First-principles data

With DFT (r2SCAN), we obtain for Zn_Au (4-fold site) in BaAu3Ge (space group C2/m) (1 out of 18) a lattice parameter a of 9.112 Å, a unit-cell edge length b of 9.175 Å, a length of lattice vector c of 5.584 Å, a mean dopant-site bond length (CN = 4) of 2.656 Å and an atomic volume change ΔΩ/Ω0 of -0.709 %.
With DFT (LDA), we obtain for V_Te[0] (site 1 of 2) in Y8SbAs3Te4 (space group R-3m) (32 atoms per supercell) a density of states N(E) averaged over approximately EF ± 0.4 eV of 0.414 states/eV per atom.
Calculations on the (110) surface of ordered PbS0.5Se0.5 (space group I41/amd) (d_slab = 8.5 Å) with HSEsol yield an E_vac − E_VBM of 5.06 eV.
Calculations on W substituting for Nb in NbRu3Si2 (space group P4/mmm) (1 in 4) with DFT (LDA) (remark: doubtful: it includes the strain energy of another functional's geometry) yield a substitution energy of 0.43 eV.
Calculations on P substituting for Se (site 1 of 4) in TiSn2S2Se4 (space group Cm) (1 in 12) with vdW-DF-cx yield a computed occupied-unoccupied gap of 0.000 eV.
Calculations on Cl_Se (3-fold site) in Cs2BaCd2Se4 (space group C2/m) (1 out of 12) with MS1 yield a computed widest band gap in the vicinity of the Fermi level of 0.938 eV and a computed occupied-unoccupied gap of 0.278 eV.
Calculations on V_Ag[0] in Sc4Pd2AgGa (space group R-3m) (32 atoms per supercell) with DFT (r2SCAN) yield an average outward displacement of the defect's nearest neighbors of -0.082 Å and a maximum host-atom displacement of 0.086 Å.
Calculations on V_Si[0] (site 4 of 6) in CoNi5Si6 (space group Pmm2) (48 atoms per supercell) with DFT (r2SCAN) yield a density of states N(E) averaged over approximately EF ± 0.4 eV of 0.234 states/eV per atom, a spin polarization P close to the Fermi level of -9.36 %, a net spin magnetic moment per cell of 2.902 μB and a largest single-site spin moment (m_max) of 1.566 μB.
Calculations on the (110) surface of Ti2FeIn (space group P4/mmm) (d_slab = 4.1 Å) with DFT (LDA) (remark: doubtful: it includes the strain energy of another functional's geometry) yield an E_surf of 1.76 J m⁻².
Calculations on Si_In in α′-Ag3In (1 out of 8) with DFT-PBEsol (remark: doubtful) yield a density of states N(E) averaged over approximately EF ± 0.4 eV of 0.318 states/eV per atom.
Calculations on the (110) surface of TaPtCuZn (space group F-43m) (d_slab = 8.7 Å) with DFT (r2SCAN) yield an E_surf of 2.02 J m⁻².
Calculations on ordered KInAs0.25P0.75 (space group P1) with PET-MAD-S 1.6+D3(BJ) (machine-learned potential) yield a formation energy from the elements of -0.56 eV per atom.
With DFT (LDA), we obtain for Zr6SiGe5 (space group C2) (remark: doubtful: it includes the strain energy of another functional's geometry) an energy of mixing ΔE_mix (reference states: ZrSi and ZrGe, both in space group Cmcm) of 3.931 meV atom⁻¹.
Calculations on Cd5InHg2Zn4S12 (space group P3m1) (intermediate pair configuration) with r2SCAN+D3(BJ) (remark: doubtful: it includes the strain energy of another functional's geometry) yield an E(pair) − E(isolated defects) of 0.083 eV.
With hybrid DFT (HSE06), we obtain for Br_S in ordered Mg0.5Zn0.5S (space group P-4m2) (doped at 1 in 16, biaxially strained by +1.5% in the (001) plane) a computed occupied-unoccupied gap of 0.000 eV.
Calculations on I_Te (site 1 of 2) in ordered Sc3AsTe1.5Se0.5 (space group P-1) (1 out of 9) with hybrid DFT (HSE06) yield a density of states N(E) averaged over approximately EF ± 0.4 eV of 0.382 states/eV per atom.